Simulation summary

At the harmonic transition-state theory on RPBE//rev-vdW-DF2 level, the dissociation of adsorbed HCOOH into adsorbed CHOH and O on CO-precovered Mo(321) (9.0 CO per nm²) (1.11 nm² cell) (remark: the layer rearranges into a higher form than its reference, and a lower one may exist; the layer has a lower arrangement that the search missed; the barrier may be too high, as the path starts above the reactants' lowest state; the search may have missed a lower arrangement of the layer) shows a log10(k$_{rev}$/s⁻¹) at 300 °C, per site at unit coverages of 10.3. At the transition-state theory on RPBE with PBEsol's prefactor level, Al/Pt(111) (single adatom, B step, triangular microfacet) (remark: the same calculation in r2SCAN+rVV10 missed its lab check on barriers; the program warned about an electronic state; the prefactor is assumed, and may be tenfold off) shows a k$_{ex}$,down per path (T = 25 °C) of 3.5e+07 s⁻¹, a k$_{ex}$,down per path (T = 100 °C) of 3.7e+08 s⁻¹, a k$_{ex}$,down per path (T = 250 °C) of 5.5e+09 s⁻¹ and a k$_{ex}$,down per path (T = 400 °C) of 2.4e+10 s⁻¹. At the PBEsol on HSE06 geometries level, S on O's site next to Zr on Si's site in alpha-quartz SiO2 (P3221) (charge +3, spin 1/2, about C1 symmetry, nucleus: Zr with 6 O at 1.88 to 2.63 Å, part of the defect, 3.82 Å from the atom with the most spin) (remark: the isotropic part lacks core polarization) shows an axial hyperfine parameter b of ⁹¹Zr (defined by A∥ = a + 2b) of -0.35 MHz. At the PBE0-D3(BJ)//ωB97X-D3(BJ) level, the reactant complex of the gas-phase abstraction Pt(acac)2 + Cl → Pt(CH3C(O)CHC(CH2)O)(acac) + HCl (doublet; acac: acetylacetonate) (remark: not checked against measurements) shows a H$_{rel}$ (298 K, separated reactants as zero) of -131.4 kJ mol⁻¹. At the HSE06 on r2SCAN geometries level, an O atom (bonded to 2 In and 1 Zn at 1.88 to 2.10 Å) in amorphous oxide with a metal composition of In:Ga:Zn = 2:1:2 (defect-free, quenched sample 7) (remark: such values missed their lab check; a learned potential made the glass) shows a nuclear quadrupole coupling constant C_Q of ¹⁷O of -4.26 MHz. According to RPBE//r2SCAN+rVV10, the reaction CCl4(g) → CCl3* + Cl* (dissociative adsorption; CCl3 goes to the P atom and Cl to the In atom) at the two atoms of one dimer (bare In and bare P) on clean InP(001)-2×4 with mixed dimers (2.77 nm² cell) (remark: not checked against measurements) has an E$_{ads}$ before reaction (negative = bound) of 0.12 eV and a reaction energy from separated reactants to product of -1.46 eV. At the HSE06 on r2SCAN geometries level, indium arsenide (F-43m) (under a constant hydrostatic tension of 2 GPa, in tension along [111], other stresses relaxed, stress and strain counted from the hydrostatic state) (remark: not checked against measurements) shows an ideal tensile strength (ITS) estimate at the critical strain from r2SCAN of 7.95 GPa. According to RPBE on r2SCAN geometries, interstitial Fe in Ta2AlC (P63/mmc) (remark: not checked against measurements) has a dissolution energy of Fe, referenced to bulk Fe of 1.57 eV.